Calculated properties

* monoclinic NaCuMn4Te6 (space group Cm, no. 8): DFT-r2SCAN calculated density 4.72 g/cc, formation energy with respect to competing phases 99 meV/atom, cohesion energy 3.10 eV atom⁻¹, DOS(E_F) 0.40 per eV per atom
* cubic Cu3In7 (space group Im-3m, no. 229): DFT-r2SCAN calculated density 7.89 g/cc, formation energy with respect to competing phases 67 meV/atom, cohesion energy 2.85 eV atom⁻¹, DOS(E_F) 0.37 per eV per atom
* orthorhombic HfTeO4 (space group Pca21, no. 29): r²SCAN+D4 calculated density 8.01 g/cc, formation energy with respect to competing phases 60 meV/atom
* CsBi3Ge2As6O24 (space group P-3): DFT-r2SCAN calculated density 6.28 g/cc, formation energy with respect to competing phases 6 meV/atom, cohesion energy 4.29 eV atom⁻¹
* orthorhombic Ta8WOsSb2 (space group Pmm2, no. 25): r²SCAN+rVV10 calculated density 16.30 g/cc, formation energy with respect to competing phases 89 meV/atom, cohesion energy 7.61 eV atom⁻¹, DOS(E_F) 0.60 per eV per atom
* orthorhombic Ba2AuP (space group Pmc21, no. 26): r²SCAN+rVV10 calculated density 6.68 g/cc, cohesion energy 3.94 eV atom⁻¹, DOS(E_F) 0.058 per eV per atom
* triclinic CuSnF6 (space group P-1, no. 2): r²SCAN+U calculated density 4.71 g/cc, formation energy with respect to competing phases -56 meV/atom
* La3Ge6N11 (space group P4bm): DFT-r2SCAN calculated density 5.89 g/cc, cohesion energy 5.09 eV atom⁻¹
* orthorhombic MgAl3ON3 (space group Pmn21, no. 31): DFT-r2SCAN calculated density 3.14 g/cc, formation energy with respect to competing phases 114 meV/atom, cohesion energy 5.56 eV atom⁻¹
* cubic K2AgGaH6 (space group Fm-3m, no. 225): r²SCAN+rVV10 calculated density 3.69 g/cc, formation energy with respect to competing phases 105 meV/atom, cohesion energy 2.32 eV atom⁻¹, DOS(E_F) 0.08 per eV per atom
* tetragonal LuMgHf2N4 (space group I-4m2, no. 119): DFT-r2SCAN calculated density 10.85 g/cc, formation energy with respect to competing phases 30 meV/atom, cohesion energy 6.57 eV atom⁻¹, DOS(E_F) 0.15 per eV per atom
* tetragonal KBaSr2Sc2W2O12 (space group P-4m2, no. 115): r²SCAN+rVV10 calculated density 6.39 g/cc, formation energy with respect to competing phases -9 meV/atom, cohesion energy 6.46 eV atom⁻¹, DOS(E_F) 0.22 per eV per atom
* ZnGaON (space group Pmn21), no spin: DFT-r2SCAN calculated density 5.89 g/cc, cohesion energy 4.11 eV atom⁻¹
* monoclinic Tb2OBr3 (space group C2/m, no. 12): r²SCAN+rVV10 calculated density 6.30 g/cc, formation energy with respect to competing phases 10 meV/atom
* monoclinic K3TeSeSCl (space group Pm, no. 6): r²SCAN+rVV10 calculated density 2.93 g/cc, formation energy with respect to competing phases 50 meV/atom, cohesion energy 3.07 eV atom⁻¹
* BeB2C2 (space group Pmmn): DFT-r2SCAN calculated density 2.33 g/cc, formation energy with respect to competing phases 12 meV/atom, cohesion energy 6.43 eV atom⁻¹
* rhombohedral NdOF: r²SCAN+rVV10 calculated density 6.70 g/cc, formation energy with respect to competing phases -53 meV/atom; vs lab value: NdOF (phase not stated): density 6.69 g/cm³
* monoclinic Dy6MgSc2HfS14 (space group Pm, no. 6): r²SCAN+rVV10 calculated density 5.69 g/cc, formation energy with respect to competing phases 18 meV/atom, DOS(E_F) 0.09 per eV per atom
* Be2SiC2 (space group P42/nmc): DFT-r2SCAN calculated density 2.84 g/cc, formation energy with respect to competing phases 187 meV/atom, cohesion energy 5.61 eV atom⁻¹
* tetragonal ScAu3 (space group I4/mmm, no. 139): DFT-r2SCAN calculated density 14.70 g/cc, formation energy with respect to competing phases 50 meV/atom, cohesion energy 4.22 eV atom⁻¹, DOS(E_F) 0.40 per eV per atom
* trigonal W2Si3As3S4 (space group P-3, no. 147): r²SCAN+D4 calculated density 5.31 g/cc, formation energy with respect to competing phases 18 meV/atom
* tetragonal BaRe2Os2B4 (space group P-4, no. 81): DFT-r2SCAN calculated density 12.85 g/cc, formation energy with respect to competing phases 160 meV/atom, cohesion energy 6.62 eV atom⁻¹, DOS(E_F) 0.34 per eV per atom
* α-Ta5Si3 (space group I4/mcm, no. 140): DFT-r2SCAN calculated density 13.00 g/cc, formation energy with respect to competing phases -61 meV/atom, cohesion energy 7.39 eV atom⁻¹, DOS(E_F) 0.33 per eV per atom; vs lab value: density 13.06 g/cm³ (X-ray)
* monoclinic RaIn4Se7 (space group Pc, no. 7): DFT-r2SCAN calculated density 5.45 g/cc, formation energy with respect to competing phases 32 meV/atom, cohesion energy 3.38 eV atom⁻¹